At the DFT (r2SCAN) level, the point defect Cd_Al in MnCo2Al [P4/mmm] (substituted fraction x = 1/8) shows a substitution energy of 3.06 eV.

According to OFR2, the (001) facet of Ni8InSn2 [Immm] (slab thickness = 16.4 Å) has a work function of 4.59 eV.

At the MACE-MPA-0 (machine-learned potential) level, the (110) facet of Y5Pd4In [P4/mmm] (slab thickness = 7.4 Å) shows a surface energy of 0.85 J/m2.

At the DFT-PBEsol level, the (100) facet of MnAuO3 [P2_1/m] (slab thickness = 17.8 Å) (remark: not the ground state) shows a calculated band gap of 0.00 eV.

At the DFT (LDA) level, the neutral point defect V_Si (site 3 of 7) in Ge5Si7 [Pm] (supercell of 24 atoms, under silicon-rich conditions) (remark: doubtful: it includes the strain energy of another functional's geometry) shows a defect formation energy of 2.74 eV.

According to hybrid DFT (HSE06), the (010) facet of In2ZrF6 [C2/m] (slab thickness = 3.9 Å) has a surface energy of 0.15 J/m2.

At the DFT-PBEsol level, the (110) surface of TiFe2Ga [Fm-3m] (6.1 Å film) (remark: doubtful) shows a net moment of 0.48 μB/atom.

At the DFT (LDA) level, the point defect Bi_Si (site 1 of 3) in VNi2Si3 [P-4m2] (8.33% Bi-doped) (remark: doubtful) shows a net spin moment of the cell of 0.002 μB and a largest spin moment on one atom of 0.000 μB.

According to DFT (r2SCAN), the (11-20) surface of Pt2AuCu [P63/mmc] (4.1 Å film) has a mean distance to the nearest neighbour of 2.567 Å, a distance between the film's outermost nuclei of 2.883 Å and a shortest distance between two atoms of 2.395 Å.

At the hybrid DFT (HSE06) level, the neutral point defect V_Ge (site 4 of 14) in ordered Ge0.875Si0.125 [Pm] (32 atoms/cell) shows a calculated gap between filled and empty levels of 0.000 eV.

At the DFT-PBEsol level, S substituting for P (next to 1 P and 3 Pd) in Pd3AuP8 [R-3] (6.25% S) shows a density of states within about 0.4 eV of the Fermi level of 0.388 states/eV per atom.

At the DFT-PBEsol level, the point defect Ga_Si in Co2HfSi2 [I4/mmm] (substituted fraction x = 1/10) shows a density of states within about 0.4 eV of the Fermi level of 0.556 states/eV per atom.

According to hybrid DFT (HSE06), a neutral P-on-Cu antisite in FrNa2Cu3P2 [R-3m] (32-atom cell) has a calculated widest gap near the Fermi level of 0.687 eV and a calculated gap between filled and empty levels of 0.000 eV.

At the DFT (r2SCAN) level, FeAlGe [P4/nmm] shows a density of states within about 0.4 eV of the Fermi level of 0.604 states/eV per atom.

At the DFT-PBEsol level, AuCu3 [Pmmm] shows a density of states within about 0.4 eV of the Fermi level of 0.296 states/eV per atom.

At the SevenNet-l3i5+D3(BJ) (machine-learned potential) level, the neutral point defect V_Cs (site 2 of 3) in ordered Cs1.5Rb0.5Te [P-4m2] (24-site supercell, all Δμ = 0 relative to the elemental phases) shows a defect formation energy of 2.02 eV.

At the hybrid DFT (HSE06) level, the (110) facet of half-Heusler HfRhAs [F-43m] (slab thickness = 8.5 Å) shows a calculated smallest direct gap of 0.297 eV.

At the DFT (r2SCAN) level, the neutral point defect In_La in La2Zn3InAl4 [P-4m2] (30 atoms/cell) shows a density of states within about 0.4 eV of the Fermi level of 0.295 states/eV per atom.

According to PBEsol+DMFT, Fe6Co5Ni [P-3m1] has a largest lasting moment of a d shell in the paramagnet of 2.342 μB and a largest instantaneous moment of a d shell of 2.631 μB.

According to DFT (r2SCAN), MgZn3Pt6Si2 [R3m] has a volume of 15.6 Å³/atom.

At the TM level, Pd substituting for Ta in double perovskite Sr2AlTaO6 [Fm-3m] (1 in 4) (remark: doubtful) shows a net spin moment of the cell of 0.390 μB and a largest spin moment on one atom of 0.085 μB.

According to DFT (r2SCAN), KNa2CrO4 [I-42m] (remark: doubtful) has a density of states within about 0.4 eV of the Fermi level of 0.242 states/eV per atom.

At the HSE12s level, a (010) film of TaRu (about 10 Å thick, with Ni for the outermost Ru) shows a work function of 5.04 eV.

According to DFT-PBEsol, Cu8P [I4/mmm] has a volume of 11.4 Å³/atom.

At the N12 level, LaSAt [R-3m] shows a calculated widest gap near the Fermi level of 2.011 eV and a calculated gap between filled and empty levels of 2.011 eV.

According to PET-MAD-S 1.6 (machine-learned potential), the point defect As_Se (site 1 of 3) in Cd4Hg2S3Se3 [Pmm2] (substituted fraction x = 1/6) has a substitution energy of 1.99 eV.

At the hybrid DFT (HSE06) level, the (100) facet of YTi2Ga2 [I4/mmm] (slab thickness = 4.0 Å) shows a work function of 3.70 eV.

At the DFT (r2SCAN) level, the neutral point defect Fr_Rb in Fr2RbBiF6 [Fm-3m] (40 atoms/cell) shows a calculated widest gap near the Fermi level of 4.904 eV and a calculated gap between filled and empty levels of 4.904 eV.

At the r2SCAN+D3(BJ) level, the neutral point defect V_Mg in MgY2N [P6_3/mmc] (32-site supercell, all Δμ = 0 relative to the elemental phases) shows a defect formation energy of 1.49 eV.

At the DFT-PBEsol level, SrPd2Ga3 [P6/mmm] shows a density of states within about 0.4 eV of the Fermi level of 0.486 states/eV per atom.

At the HSE03 level, Te substituting for Br (next to 3 Mn) in a sheet of PbMn2Br6 (1 in 18) shows an ionization energy of 6.24 eV.

At the DFT-PBEsol level, the neutral point defect V_Mn (site 3 of 4) in Nb3WMn8 [P3m1] (36-site supercell, all Δμ = 0 relative to the elemental phases) shows a defect formation energy of 2.52 eV.